We ran PBEsol on rescaled r2SCAN geometries on Cl trapped at a vacancy of Ir in IrSi (Pnma) (Cl next to 4 Si and 1 Ir, including the vacancy's formation, Cl taken from Cl2 gas, removed Ir referred to the pure element) (remark: not checked against measurements) and found that its heat of solution without zero-point correction is 3.07 eV and its ΔE_sol (with r2SCAN ZPE correction) is 3.11 eV.
We ran r2SCAN on r2SCAN+rVV10 geometries on one H2O molecule in In2O3 glass (at one cell's lowest site, centred 1 Å from the nearest atom of the undisturbed glass, closest contact H to O 1.32 Å) (remark: not checked against measurements; a learned potential made the glass; bonds of the glass change; for the intact gas, which may also react with the glass) and found that its incorporation energy E_inc (free-gas reference, negative means bound) is 0.15 eV.
When one He atom in LaAlO3 glass (at one cell's lowest site, centred 2.38 Å from the nearest atom of the undisturbed glass, closest contact He to O 2.55 Å) is calculated with r2SCAN on r2SCAN+rVV10 geometries (remark: not checked against measurements; a learned potential made the glass), the incorporation energy E_inc (free-gas reference, negative means bound) is 0.23 eV.
We ran r2SCAN meta-GGA on an extra Sn atom in hydrogenated amorphous silicon carbide (SiC:H) with 42% H (charge 0, mean over cells' lowest sites) (remark: not checked against measurements; the glass is a bond-switching model) and found that its dissolution energy relative to bulk Sn is 1.79 eV and its E_sol (ref. free Sn atom) is -1.34 eV.
When interstitial Rh in amorphous TiSi2O6 (charge +3, Fermi level at mid-gap, mean over cells' lowest sites) is calculated with DD-PBE0 on r2SCAN geometries (remark: not checked against measurements; a learned potential made the glass), the E_sol (ref. free Rh atom) is -1.76 eV.
We ran PBEsol on r2SCAN geometries on Cd_Ru in AlRu (#221) (rich limits set by the pure elements or spontaneous vacancies, ignoring other compounds) (remark: not checked against measurements) and found that its Cd impurity formation energy in the Ru-rich limit, referenced to bulk Cd is 0.97 eV and its Cd impurity formation energy in the Al-rich limit, referenced to bulk Cd is -0.29 eV.
We ran RPBE on r2SCAN geometries on Os_Ta in AlTa2C (#194) (remark: not checked against measurements) and found that its dissolution energy of Os with elemental bulk Os and Ta as reference states is 2.01 eV.
When one C atom captured by the Ta monovacancy in Ta4N5 (#87) (C next to 1 N, host N displaced off the lattice sites, including the vacancy's formation, C taken from diamond, removed Ta referred to the pure element) is calculated with r2SCAN+rVV10 on rescaled r2SCAN geometries (remark: not checked against measurements; a site further from the vacancy may bind it more), the heat of solution without zero-point correction is 5.18 eV.
We ran r2SCAN meta-GGA on Ga_Ta in TaN (#187) (rich limits set by the pure elements or spontaneous vacancies, ignoring other compounds) (remark: not checked against measurements) and found that its Ga impurity formation energy in the Ta-rich limit, referenced to bulk Ga is 4.29 eV and its Ga impurity formation energy in the N-rich limit, referenced to bulk Ga is 1.63 eV.
When In_N in NbN (#187) (rich limits set by the pure elements or spontaneous vacancies, ignoring other compounds) is calculated with optB86b-vdW on r2SCAN geometries (remark: not checked against measurements), the In impurity formation energy in the Nb-rich limit, referenced to bulk In is 9.59 eV and the In impurity formation energy in the N-rich limit, referenced to bulk In is 12.26 eV.
We ran r2SCAN meta-GGA on interstitial Mo in amorphous WN (relaxed from the largest voids, mean over sites) (remark: not checked against measurements; a learned potential made the glass) and found that its dissolution energy relative to bulk Mo is 0.00 eV.
We ran optB86b-vdW on r2SCAN geometries on Mn on B's site in TaB2 (P6/mmm) (remark: not checked against measurements) and found that its dissolution energy of Mn with elemental bulk Mn and B as reference states is 1.16 eV.